Calculated properties

According to MS-B86bl, the (001) surface of Ta2Mn [I4/mmm] (9.7 Å film) has a WF of 4.23 eV.
According to MGGAC, the (11-20) surface of trigonal BaZn₂Sb₂ [#164] (9.1 Å thick film) has a valence band maximum below the vacuum level of 3.93 eV.
At the AM05 level, the (10-10) surface of La3Pt2In3 [P-62m] (6.7 Å film) shows a calculated band gap of 0.00 eV.
According to r2SCAN, a (100) surface slab of Ta₄WC₅ (approximately 14 Å thick, {211} in cubic notation, with hafnium replacing the outermost tantalum) has a WF of 3.70 eV.
According to HSE06, the (100) surface of tetragonal BaAu₂InBi [#119] (9.4 Å thick film) has a N(E) within ~0.2 eV of EF of 0.378 states/eV per atom.
According to r2SCAN+D3(BJ), a neutral Al_In center in monoclinic InAlS₃ [#12] (relative to the pure elements, supercell of 30 atoms) has an energy of formation of -0.97 eV.
At the r2SCAN level, the (001) surface of monoclinic GdP₅ [#11] (10.4 Å thick film) shows a maximum spin magnetic moment on a single atom of 7.062 μB.
At the CAM-B3LYP level, a Cl_Se center in trigonal Sn₃SeTe₂ [#164] (1/4 substitution) shows a maximum spin magnetic moment on a single atom of 0.049 μB.
According to PBEsol, the (010) surface of FeCr2Se4 [C2/m] (5.4 Å film) (remark: doubtful) has a N(E) within ~0.2 eV of EF of 0.562 states/eV per atom, a spin polarization P close to the Fermi level of -21.46 % and a maximum spin magnetic moment on a single atom of 2.409 μB.
According to PBEsol+U, the (010) surface of orthorhombic GdSi [#62] (3.8 Å thick film) has a N(E) within ~0.2 eV of EF of 0.725 states/eV per atom, a spin polarization P close to the Fermi level of 28.05 % and a maximum spin magnetic moment on a single atom of 6.945 μB.
According to HSE06, Y2Fe3Al [R-3m] has a N(E) within ~0.4 eV of EF of 0.631 states/eV per atom, a spin polarization P close to the Fermi level of -26.95 % and a maximum spin magnetic moment on a single atom of 3.037 μB.
According to vdW-DF, the (10-10) surface of trigonal AlGeO₃ [#162] (4.2 Å thick film) has a valence band maximum below the vacuum level of 6.68 eV.
According to LDA, the (10-10) surface of Ca2YGa6 [P6/mmm] (19.0 Å film) has a WF of 4.30 eV.
At the LAK level, tetragonal Ta₃Au [#123] shows a N(E) within ~0.4 eV of EF of 0.826 states/eV per atom.
According to PBEsol, tetragonal ordered Zr₀.₇₅Ti₀.₂₅PtPd₂ [#139] has an arithmetic mean of the Voigt and Reuss shear moduli of 103.7 GPa, a Hill-averaged Young's modulus of 268.4 GPa, a largest normal-mode wavenumber at the simulation cell's Brillouin-zone center of 209.4 cm-1, a ΔE_mix vs. P4/mmm ZrPtPd₂ and P4/mmm TiPtPd₂ of 2.987 meV per atom, a Poisson's ratio νH in the Hill approximation of 0.294 and a polycrystalline longitudinal sound velocity of 5.204 km s⁻¹.
According to HSE06, a neutral V_As center in tetragonal KCaAs [#129] (supercell size: 24 atoms) has a calculated max. energy gap near EF of 0.604 eV, a calculated E_gap (HOMO-LUMO) of 0.399 eV, a cell spin magnetic moment of 1 μB and a maximum spin magnetic moment on a single atom of 0.031 μB.
According to PET-OMat-S (machine-learned potential), an Au_Pt center (site 3 of 3) in orthorhombic Y₂TaPt₄Ge₃ [#21] (1/12 substitution) has a substitutional energy of 1.34 eV.
According to B1WC, Ce substituting for Al in Al2O3 [Pbcn] (1 in 16) has a calculated max. energy gap near EF of 3.971 eV, a calculated E_gap (HOMO-LUMO) of 2.280 eV, a cell spin magnetic moment of 1 μB and a maximum spin magnetic moment on a single atom of 0.964 μB. In the lab, undoped Al2O3 (α, R-3c) shows a band gap of 8.8 eV (direct).
According to HISS, tetragonal Mn₄CoPd₂Ni [#139] has a calculated band gap of 0.00 eV.
At the PBEsol level, tetragonal IrRh₂Pt₁₂ [#87] shows an enthalpy of formation of 0.01 eV atom⁻¹.
At the SCAN level, trigonal Nb₄IrRhAl₆ [#164] (remark: doubtful: it includes the strain energy of another functional's geometry) shows an enthalpy of formation of -0.75 eV atom⁻¹.
At the r2SCAN+rVV10 level, a neutral V_Ga center in monoclinic Ca₂LaCu₄Ga₂ [#12] (supercell size: 27 atoms) shows a N(E) within ~0.4 eV of EF of 0.562 states/eV per atom.
At the r2SCAN level, a Cl_O center (site 6 of 6) in monoclinic CaLaFeSnO₆ [#7] (1/24 substitution) (remark: not the ground state) shows a substitutional energy of 3.02 eV.
According to r2SCAN, a neutral V_Ca center in trigonal CaAuAl [#157] (supercell size: 27 atoms) has an average outward movement of the atoms coordinating the defect site of -0.055 Å and a maximum host-atom displacement of 0.166 Å.
According to HISS, tetragonal TiRhCu [#107] has a N(E) within ~0.4 eV of EF of 0.186 states/eV per atom.
According to PET-OMat-S (machine-learned potential), orthorhombic ScZrZn₃ [#63] has a volume of 18.2 Å3/atom.
According to vdW-DF3-opt2, the (101) surface of tetragonal LaSc₅Zn₄ [#123] (13.1 Å thick film) has a WF of 3.75 eV.
According to PBEsol, a neutral Se_Pd center in monoclinic Ba₄PdSeI₂ [#10] (relative to the pure elements, supercell of 32 atoms) has an energy of formation of -3.36 eV.
According to PBEsol, a neutral Nb_Zr center in tetragonal ZrNbGe₂Sb₂ [#99] (supercell size: 24 atoms) has a N(E) within ~0.4 eV of EF of 0.302 states/eV per atom.
According to optB88-vdW, a nanosheet of monoclinic TeO₃ [#12] (2-layer) has an electron affinity (EA) of 6.69 eV.
At the PBEsol level, a Se_As center in orthorhombic ordered InP₀.₇₅As₀.₂₅ [#25] (1/4 substitution) shows a calculated max. energy gap near EF of 0.256 eV and a calculated E_gap (HOMO-LUMO) of 0.000 eV.
At the PET-OMat-S (machine-learned potential) level, La2PdCu [Amm2] shows a volume of 25.7 Å3/atom.